DFT results

According to r2SCAN, Am (space group P6₃/mmc) has an americium 6d occupation number per atom of 1.7, a centre of gravity of the occupied Am 6d states with respect to the Fermi energy of -1.28 eV, an americium 5f occupation number per atom of 6.7 and a centre of gravity of the occupied Am 5f states with respect to the Fermi energy of -0.78 eV.
According to r2SCAN+rVV10, CsBCl₃ (space group Pnnm) has a cesium 5p occupation number per atom of 6.0, an occupied Cs 5p band center relative to the valence band maximum of -6.70 eV, a boron 2p occupation number per atom of 2.2, a chlorine 3p occupation number per atom of 5.4 and an occupied Cl 3p band center relative to the valence band maximum of -2.42 eV.
According to r2SCAN, CsCl-type NdCd has a neodymium 5d occupation number per atom of 2.6, a centre of gravity of the occupied Nd 5d states with respect to the Fermi energy of -1.39 eV, a cadmium 4d occupation number per atom of 9.9 and a centre of gravity of the occupied Cd 4d states with respect to the Fermi energy of -8.92 eV.
At the r2SCAN level, LaIrCuZn (space group R3m) shows a lanthanum 5d occupation number per atom of 2.3, a centre of gravity of the occupied La 5d states with respect to the Fermi energy of -2.56 eV, a lanthanum 4f occupation number per atom of 0.2, a centre of gravity of the occupied La 4f states with respect to the Fermi energy of -1.96 eV, an iridium 5d occupation number per atom of 8.3 and a centre of gravity of the occupied Ir 5d states with respect to the Fermi energy of -2.36 eV.
At the r2SCAN level, Mg₂GaSn₃ (space group P4/mmm) shows a tin 5p occupation number per atom of 2.9 and a centre of gravity of the occupied Sn 5p states with respect to the Fermi energy of -3.08 eV.
According to r2SCAN, CuMn₅S₈ (space group F4̄3m) has a copper 3d occupation number per atom of 9.6, a centre of gravity of the occupied Cu 3d states with respect to the Fermi energy of -2.57 eV, a manganese 3d occupation number per atom of 5.3, a centre of gravity of the occupied Mn 3d states with respect to the Fermi energy of -3.44 eV, a sulfur 3p occupation number per atom of 4.8 and a centre of gravity of the occupied S 3p states with respect to the Fermi energy of -3.73 eV.
At the r2SCAN+rVV10 level, CaLa₂Te₂ (space group P4/mbm) shows a tellurium 5p occupation number per atom of 4.5 and a centre of gravity of the occupied Te 5p states with respect to the Fermi energy of -4.24 eV.
According to r2SCAN+U, CrPaGe₂O₈ (space group I4̄m2) has a chromium 3d occupation number per atom of 3.9, an occupied Cr 3d band center relative to the valence band maximum of -2.08 eV, a protactinium 6d occupation number per atom of 1.5, an occupied Pa 6d band center relative to the valence band maximum of -3.61 eV, a protactinium 5f occupation number per atom of 1.4 and an occupied Pa 5f band center relative to the valence band maximum of -2.31 eV.
According to r2SCAN, La₃FeSiS₇ (space group P6₃) has a sulfur 3p occupation number per atom of 4.7 and an occupied S 3p band center relative to the valence band maximum of -4.07 eV.
According to r2SCAN+U, Cr(Se₂O₅)(HSeO₃) (space group Pnma) has a chromium 3d occupation number per atom of 4.0, an occupied Cr 3d band center relative to the valence band maximum of -2.09 eV, a hydrogen 1s occupation number per atom of 0.3, an occupied H 1s band center relative to the valence band maximum of -7.20 eV, a selenium 4p occupation number per atom of 2.1 and an occupied Se 4p band center relative to the valence band maximum of -5.41 eV.
According to r2SCAN+rVV10, NaIn₅Se₈ (space group P4̄2m) has an indium 5s occupation number per atom of 1.0, an occupied In 5s band center relative to the valence band maximum of -6.08 eV, an indium 5p occupation number per atom of 1.6, a selenium 4p occupation number per atom of 4.6 and an occupied Se 4p band center relative to the valence band maximum of -2.31 eV.
At the r2SCAN level, ZnAlAsS (space group R3m) shows a zinc 3d occupation number per atom of 10, an occupied Zn 3d band center relative to the valence band maximum of -6.85 eV, an aluminum 3p occupation number per atom of 1.7, an arsenic 4s occupation number per atom of 1.5, an occupied As 4s band center relative to the valence band maximum of -10.59 eV and an arsenic 4p occupation number per atom of 4.1.